Calculations on cubic SrHfO3 (space group Pm-3m) with PBEsol (remark: doubtful) yield a mean distance to the nearest neighbour of 2.218 Å and a mean distance from the Hf site to its 6 nearest neighbours of 2.048 Å. With PBEsol, we obtain for YZnPO (space group R-3m) (+1.6% biaxial strain in the (10-10) plane, other dimensions held) a mean distance to the nearest neighbour of 2.307 Å, a shortest distance from Y to its first shell of neighbours of 2.250 Å and a longest distance from Y to its first shell of neighbours of 2.313 Å. Calculations on a 2D form of tin monoselenide with PBEsol yield a mean distance to the nearest neighbour of 2.691 Å, a height between the outermost atoms of 2.692 Å, a lattice constant a of 4.229 Å, a lattice constant b of 4.232 Å and a mean distance from the Sn site to its 5 nearest neighbours of 2.932 Å. With PBE, we obtain for a 2D form of BiSb<sub>3</sub>S<sub>6</sub> (+2% uniaxial strain in its plane, at right angles to a shortest lattice vector, other dimensions held) a mean distance to the nearest neighbour of 2.515 Å, a height between the outermost atoms of 6.037 Å, a shortest distance from Sb to its first shell of neighbours of 2.438 Å and a longest distance from Sb to its first shell of neighbours of 2.890 Å. Calculations on Cr<sub>3</sub>GeO<sub>8</sub> (space group Pmmm) (on the lattice of Cr3SiO8) with PBE yield a mean distance to the nearest neighbour of 1.881 Å and a mean distance from the Ge site to its 6 nearest neighbours of 1.883 Å. Calculations on Hf<sub>4</sub>N<sub>3</sub> (space group I4/mmm) (+1.5% uniaxial strain along [001], other dimensions held) with PBEsol yield a mean distance to the nearest neighbour of 2.216 Å, a shortest distance from Hf to its first shell of neighbours of 2.178 Å and a longest distance from Hf to its first shell of neighbours of 2.292 Å. With PBE, we obtain for LuYAl2O6 (space group P-3m1) (on the lattice of TiYAl2O6) a mean distance to the nearest neighbour of 1.921 Å and a mean distance from the Lu site to its 6 nearest neighbours of 2.178 Å. Calculations on a sheet of HfSnSe2Te2 (+1.2% biaxial strain in its plane) with PBE yield a mean distance to the nearest neighbour of 2.780 Å, a height between the outermost atoms of 3.678 Å, a shortest distance from Te to its first shell of neighbours of 2.909 Å and a longest distance from Te to its first shell of neighbours of 3.026 Å. With PBEsol, we obtain for Fe<sub>2</sub>CoAl (space group P4/mmm) (+3% shear strain between [110] and [001]) a mean distance to the nearest neighbour of 2.400 Å, a shortest distance from Fe to its first shell of neighbours of 2.376 Å and a longest distance from Fe to its first shell of neighbours of 2.927 Å. Calculations on BaPbHf2O6 (space group P4/mmm) (+1.6% biaxial strain in the (001) plane, other dimensions held) with PBEsol yield a mean distance to the nearest neighbour of 2.250 Å, a shortest distance from O to its first shell of neighbours of 2.042 Å and a longest distance from O to its first shell of neighbours of 2.099 Å. Calculations on Ca<sub>3</sub>Ag<sub>3</sub>SbPAs (space group P-6) (+1% biaxial strain in the (0001) plane, other dimensions held) with PBEsol yield a mean distance to the nearest neighbour of 2.813 Å, a shortest distance from Sb to its first shell of neighbours of 2.829 Å and a longest distance from Sb to its first shell of neighbours of 3.133 Å. With PBE, we obtain for a 2D form of PdTaNbSe<sub>6</sub> (on the lattice of PdTaNbS6) a mean distance to the nearest neighbour of 2.527 Å, a height between the outermost atoms of 4.066 Å and a mean distance from the Se site to its 3 nearest neighbours of 2.591 Å. With PBE, we obtain for SnSi2Ge3 (space group I-4m2) (+3% biaxial strain in the (001) plane, other dimensions held) a mean distance to the nearest neighbour of 2.533 Å, a shortest distance from Sn to its first shell of neighbours of 2.670 Å and a longest distance from Sn to its first shell of neighbours of 2.670 Å. With PBE, we obtain for Tb<sub>2</sub>BiO<sub>2</sub> (space group I4/mmm) (+3% biaxial strain in the (100) plane, other dimensions held) a mean distance to the nearest neighbour of 2.551 Å, a shortest distance from O to its first shell of neighbours of 2.261 Å and a longest distance from O to its first shell of neighbours of 2.290 Å. With PBE, we obtain for PbAl<sub>2</sub>SnO<sub>6</sub> (space group P4/mmm) (on the lattice of PbRu2SnO6) a mean distance to the nearest neighbour of 2.115 Å and a mean distance from the Al site to its 6 nearest neighbours of 1.989 Å. With PBEsol, we obtain for ordered Na<sub>0.5</sub>Li<sub>0.5</sub>S (space group P3m1) (+1.5% biaxial strain in the (0001) plane, other dimensions held) a mean distance to the nearest neighbour of 2.464 Å, a shortest distance from Li to its first shell of neighbours of 2.686 Å and a longest distance from Li to its first shell of neighbours of 2.786 Å.